First-principles data

1. AsBaY (space group I4/mmm): M11-L mean density of states in a window of roughly ±0.4 eV centred on EF 1.205 states/eV per atom
2. Pt7Rh5 (space group C2/m): optB88-vdW mean density of states in a window of roughly ±0.4 eV centred on EF 1.611 states/eV per atom
3. 6H-BaFeO3 (space group P6_3/mmc): N12 mean density of states in a window of roughly ±0.4 eV centred on EF 0.292 states/eV per atom, spin polarisation near the Fermi level -54.64 %, largest atomic spin magnetic moment 3.446 μ_B
4. Ta3V8Au (space group P3m1), neutral V vacancy (site 3 of 4), 36-atom cell: r²SCAN mean density of states in a window of roughly ±0.4 eV centred on EF 1.016 states/eV per atom
5. IrSn2 (space group Fm-3m), zirconium dopant on an iridium site (ZrIr), site fraction 1/8: SOGGA mean density of states in a window of roughly ±0.4 eV centred on EF 0.455 states/eV per atom
6. Zr3Se2 (space group I4/mmm), C substituting for Se, 10% C: r²SCAN mean density of states in a window of roughly ±0.4 eV centred on EF 0.502 states/eV per atom
7. CoPd5 (space group R32), iridium dopant on a cobalt site (IrCo), site fraction 1/4: LDA mean density of states in a window of roughly ±0.4 eV centred on EF 1.563 states/eV per atom, spin polarisation near the Fermi level -30.96 %, total magnetic moment per cell 12.62 μ_B, largest atomic spin magnetic moment 2.094 μ_B
8. AsLa2O2PPd2 (space group P4mm): r2SCAN+SOC mean density of states in a window of roughly ±0.4 eV centred on EF 0.381 states/eV per atom
9. Ag3LaMg3Y2 (space group Amm2): WC mean density of states in a window of roughly ±0.4 eV centred on EF 0.865 states/eV per atom
10. Zr6CuBi2 (space group P31m), As substituting for Bi, 1 in 6: BEEF-vdW mean density of states in a window of roughly ±0.4 eV centred on EF 0.877 states/eV per atom
11. ordered W0.6875Mo0.3125 (space group Pm), neutral tungsten vacancy (VW) (site 3 of 8), periodic cell with 32 atoms: HISS mean density of states in a window of roughly ±0.4 eV centred on EF 0.339 states/eV per atom
12. MgRh4Sr (space group F-43m), neutral oxygen in an interstitial position (O_i), periodic cell with 24 atoms: HSE mean density of states in a window of roughly ±0.4 eV centred on EF 0.542 states/eV per atom